Crystal  Case  Functional  Remark  Result
the reaction CCN* → C2* + N* on Co/Si-terminated CoSi(100)  -  r2SCAN+rVV10//rev-vdW-DF2  not checked against measurements; the energy of spin polarization is rev-vdW-DF2's; the slab's lower magnetic state isn't used  reaction energy relative to isolated adsorbed species, without coadsorbate interactions 0.32 eV
bare TiN(100)  reaction [C2H5O]* + MoOCl4 → Cl* + [C2H5O]MoOCl3 at a full inhibitor layer of ethanol (bound by EtOH → C2H5O* + ½ H2; 6.7 per nm²), less one molecule per cell,, 1.78 nm² cell  rev-vdW-DF2//r2SCAN+rVV10  not checked against measurements  ΔEr for non-interacting reactants going to non-interacting products -0.20 eV
reaction Ni(iPr-dad)2* → Ni(iPr-dad)* + iPr-dad* on Ni-terminated δ-Ni2Si(100) (axes b < a < c)  iPr-dad: 1,4-diisopropyl-1,4-diazabutadiene  RPBE//rev-vdW-DF2  this method puts whole depositions too far uphill  reaction energy relative to isolated adsorbed species, without coadsorbate interactions -1.59 eV
dissociation of adsorbed CH2CCCH2CHC into adsorbed CH2CCCHCHC and H on Ir(211)  -  rev-vdW-DF2  not checked against measurements  reaction energy relative to isolated adsorbed species, without coadsorbate interactions -0.32 eV
surface reaction MoOF_ads → MoF_ads + O_ads on Mo(110) with 7.1 × 10¹⁴ cm⁻² of preadsorbed N  1.12 nm² cell  optB88-vdW//rev-vdW-DF2  this method puts whole depositions too far uphill; the layer rearranges into a higher form than its reference, and a lower one may exist  reaction energy relative to isolated adsorbed species, without coadsorbate interactions -0.63 eV
glassy AlN  reaction Al-N + H2 → Al-H + H-N of one molecule with one Al-N bond, at one 1.79 Å bond picked for a low product, with the attacked Al bonded to 4 N, and the leaving N to 3 Al at angles of 107° and 136° to the bond  r2SCAN+rVV10  this method missed its lab check on reaction energies; a learned potential made the glass; other bonds change too; the search is unsure in glasses with a metal; the attacked bond doesn't fully break  reaction energy ΔE referenced to the isolated molecule and the bare glass, negative if favorable -0.97 eV
clean Si(001)-2×1 with +3.0% in-plane biaxial strain  reaction Ge2H6(g) → GeH3* + GeH3* (dissociative adsorption; the two halves go to facing atoms of two dimer rows) at whichever two nearby dimer atoms give the lowest path (bare Si and bare Si), 2.51 nm² cell  r2SCAN+rVV10  not checked against measurements; the path was followed in a higher electronic state  reaction energy relative to the separated reactants -2.53 eV
a-SiO2 (4.1 OH/nm²)  reaction O-H* + MoOF4 → O-MoOF3* + HF, 1.45 nm² cell  r2SCAN+rVV10  not checked against measurements; one patch of a glass that a learned potential made; the slab has a lower form  final-state energy with products adsorbed, relative to reactants at infinite separation -0.80 eV; ΔEr for non-interacting reactants going to non-interacting products -0.51 eV; ΔE_des (gaseous product) 0.29 eV
Rh(C2H4)(CO)2* dissociation into Rh(CO)2* and C2H4* on Rh(111)  -  r2SCAN+rVV10//rev-vdW-DF2  this method puts whole depositions too far uphill; the slab's lower magnetic state isn't used  reaction energy relative to isolated adsorbed species, without coadsorbate interactions 0.13 eV
the reaction Al(CH3CH(CH2)CH3)(acac)* → Al(CH3CH(CH2)CH3)* + acac* on Al-terminated θ-CuAl2(001)  acac: acetylacetonate  r2SCAN+rVV10//rev-vdW-DF2  this method puts whole depositions too far uphill; the surface itself rearranges  reaction energy relative to isolated adsorbed species, without coadsorbate interactions 0.53 eV
bare (001) face of tetragonal-phase SrTiO3, terminated by a SrO plane  etch step COF2(g) → COF (on 1 O and 2 Sr) + F (on 3 Sr and 1 Ti) (COF2 breaking its C-F bond), 1.21 nm² cell  ωB97M-V//r2SCAN+rVV10  not checked against measurements  reaction energy from the separated reactants to the product -4.05 eV
HCl* + O* → OH* + Cl* on W(110)  -  rev-vdW-DF2  not checked against measurements  reaction energy relative to isolated adsorbed species, without coadsorbate interactions -1.09 eV